{"compound": "hydroxylated low-cristobalite SiO2(101) with 4.9 non-geminal silanols per nm²", "system": "etch step (*NH)2(*O)SiF + CH3F(g) → (*NH)(*O)SiF2 + *NH(CH3) (CH3F breaking the Si-N back bond; NH in place of two of the site's O neighbours), surface area of 1.63 nm² per cell", "method": "r2SCAN+rVV10", "remark": "this method missed its lab check on barriers; a lower path may exist", "activation energy from the adsorbed state [eV]": 3.00, "relative energy of the transition state, with the separated reactants as zero [eV]": 2.51, "reverse activation barrier relative to an intermediate [eV]": 2.71}
{"compound": "otherwise clean Si(001)-2×1", "system": "reaction In(CH3)2* → InCH3* + CH3* (decomposition of an adsorbed fragment; the group's CH3 moves to a surface Si atom that is three or more bonds from its site, and its In atom bonds to a surface Si atom that is two bonds from its site) at the two atoms of one dimer (Si-In(CH3)2 and Si-CH3), 2.36 nm² cell", "method": "rev-vdW-DF2//r2SCAN+rVV10", "remark": "r2SCAN+rVV10 missed its lab check on barriers; the path was followed in a higher electronic state; the surface rearranged as it relaxed", "activation energy barrier (E_a) [eV]": 0.24, "reverse reaction barrier [eV]": 1.45}